{"compound": "MoCl5 adsorbed on the N(CH3)2-precovered Si-terminated Mo3Si(110) surface (3.0 N(CH3)2/nm²)", "system": "surface cell area 1.35 nm²", "method": "rev-vdW-DF2", "remark": "this method missed its lab check on clean surfaces; the layer rearranges into a higher form than its reference, and a lower one may exist", "chemisorption or physisorption energy (negative if bound) [eV]": -3.13}
{"compound": "EtSH adsorbed on fluorinated bixbyite Y2O3(111), with 9.3 F per nm²", "system": "intact molecule, surface coverage 0.52 nm^-2", "method": "r²SCAN+rVV10", "remark": "not checked against measurements; one of several forms of this termination", "E_slab+ads − E_slab − E_ads,free [eV]": -0.74}
{"compound": "BH3 on the hfac-covered Ru(0001) surface (1.3 hfac nm⁻²)", "system": "1.59 nm² cell, hfac: hexafluoroacetylacetonate", "method": "rev-vdW-DF2", "remark": "this method missed its lab check on clean surfaces", "chemisorption or physisorption energy (negative if bound) [eV]": -3.06}
{"compound": "WCl5 on the unhydroxylated clean wz-ZnO(10-10) surface", "system": "intact molecule, surface coverage 0.75 nm^-2", "method": "r²SCAN+rVV10", "remark": "not checked against measurements; a bond of the surface opens", "E_slab+ads − E_slab − E_ads,free [eV]": -3.77}
{"compound": "SiH2Cl2 adsorbed on the N(CH3)2-precovered Si-terminated NbSi2(10-12) surface (3.9 N(CH3)2/nm²)", "system": "surface cell area 1.53 nm²", "method": "r²SCAN+rVV10//rev-vdW-DF2", "remark": "the same calculation in rev-vdW-DF2 missed its lab check on clean surfaces; an adsorbed state may be short-lived; it may split as it lands", "chemisorption or physisorption energy (negative if bound) [eV]": -0.38}
{"compound": "Co(iPr-dad)2 adsorbed on Si-terminated CoSi2(111) precovered with 2.0 N(CH3)2 per nm²", "system": "1.49 nm² cell, iPr-dad: 1,4-diisopropyl-1,4-diazabutadiene", "method": "optB88-vdW//rev-vdW-DF2", "remark": "the same calculation in rev-vdW-DF2 missed its lab check on clean surfaces", "chemisorption or physisorption energy (negative if bound) [eV]": -1.50, "coverage-induced change in adsorption energy from the clean surface (positive if weaker) [eV]": 0.21}
{"compound": "SiH3(NMe2) adsorbed on fluorinated anatase TiO2(001), with 4.7 terminal F per nm²", "system": "intact molecule, surface coverage 0.78 nm^-2", "method": "ωB97M-V//r²SCAN+rVV10", "remark": "not checked against measurements; the real surface's reconstruction is left out", "E_slab+ads − E_slab − E_ads,free [eV]": -1.44}
{"compound": "NO adsorbed on CH2CHCH2-precovered Rh(111) with 3.0 CH2CHCH2 per nm²", "system": "surface cell area 1.01 nm²", "method": "r²SCAN+rVV10//rev-vdW-DF2", "remark": "the same calculation in rev-vdW-DF2 missed its lab check on clean surfaces; the slab's lower magnetic state isn't used", "chemisorption or physisorption energy (negative if bound) [eV]": -2.85, "coverage-induced change in adsorption energy from the clean surface (positive if weaker) [eV]": -0.09}